Calculated properties

SrCu2Te2 (#139); PBEsol (remark: doubtful: the gap is so narrow that the bands may be inverted); mean electron mass 0.21 m_e
LaCdAsO (#129); rMGGAC; mean electron mass 1.10 m_e
Hf3ZrO8 (#6); r2SCAN; mean electron mass 0.99 m_e
PbB2ZrO6 (#148); PBEsol (remark: doubtful); mean electron mass 0.78 m_e